Within r2SCAN meta-GGA, the (10-11) surface of Rh3Sn4 (R-3m) (7.0 Å film) is found to have a mean nearest-neighbour distance of 2.642 angstrom, a film thickness t from the outermost nuclear positions of 5.654 angstrom and a min. internuclear distance of 2.609 angstrom.

Neutral antisite tin on the chlorine sublattice (SnCl) in SnClI (Pnma) (24 atoms per supercell) was studied in r2SCAN+rVV10 (remark: doubtful), where its total spin magnetic moment of the cell equals 0.331 μ_B and its largest single-site spin moment (m_max) equals 0.067 μ_B.

Within HSE06 hybrid DFT, a neutral vacant oxygen site (VO) (site 5 of 6) in BaLaZnNbO6 (P1) (pure-element reservoirs, 40-atom supercell) is found to have a formation energy of 5.37 eV.

Within TASK, a (110)-oriented surface of Mn2CoZn (F-43m) (film thickness 8.0 Å) is found to have a total magnetic moment per atom of 2.27 μB per atom.

Within r2SCAN meta-GGA, silver substituting for copper (AgCu) (site 5 of 5) in Sc5Cu5O13 (P1) (1 out of 10) is found to have a total spin magnetic moment of the cell of 4 μ_B and a largest single-site spin moment (m_max) of 0.601 μ_B.

Cobalt substituting for iridium (CoIr) (9-fold site) in Ir5Sn7 (I4mm) (1 out of 15) was studied in r2SCAN+rVV10, where its substitution energy E_sub equals 0.84 eV.

Within r2SCAN meta-GGA, a (11-20)-oriented surface of NbMoN2 (P63/mmc) (film thickness 5.8 Å) is found to have a γ_surf of 2.57 J m⁻².

Within r2SCAN+rVV10, a (010)-oriented surface of TiV4Cr (C2/m) (film thickness 6.2 Å) is found to have a work function of 4.84 eV.

Within DFT (PBEsol), indium substituting for iridium (InIr) in post-perovskite CaIrO3 (1 out of 6) is found to have a substitution energy E_sub of -1.32 eV.

Within r2SCAN meta-GGA, neutral antisite copper on the cobalt sublattice (CuCo) in CoNi3Cu4 (P-4m2) (32 atoms per supercell) is found to have an average displacement of first-nearest-neighbor atoms away from the defect site of 0.000 angstrom and a max. displacement of host atoms of 0.027 angstrom.

Within DFT (PBEsol), zinc substituting for indium (ZnIn) in Mg3RhIn3 (P63/mmc) (1 out of 12) is found to have an average DOS within approximately ±0.4 eV of the Fermi level of 0.369 states/eV per atom.

Within r2SCAN meta-GGA, a (10-10) film of CrIr5 (about 12 Å thick ({11-20} on the underlying hexagonal axes), with Rh for the outermost Ir) (remark: doubtful: a missing or small moment may come from starting with too little spin, or none) is found to have an average DOS within approximately ±0.2 eV of the Fermi level of 1.086 states/eV per atom.

Within HSE06 hybrid DFT, neutral antisite selenium on the sulfur sublattice (SeS) in Cd3S2Se (Immm) (pure-element reservoirs, 30-atom supercell) (remark: doubtful: it includes the strain energy of another functional's geometry) is found to have a formation energy of 0.10 eV.

Phosphorus substituting for selenium (PSe) in TeOSe (P21/m) (1 out of 8) was studied in DSH, where its calculated ε(lowest unoccupied) − ε(highest occupied) equals 1.034 eV, its total spin magnetic moment of the cell equals 1 μ_B and its largest single-site spin moment (m_max) equals 0.523 μ_B.

Within rSCAN, a (100)-oriented surface of Sr2ZnNAs (P21/m) (film thickness 19.5 Å) is found to have an E_vac − E_CBM of 1.54 eV.

Within SevenNet-0 (machine-learned potential), a neutral vacant cadmium site (VCd) (site 5 of 7) in Cd7STe6 (R3m) (pure-element reservoirs, 42-atom supercell) is found to have a formation energy of 2.07 eV.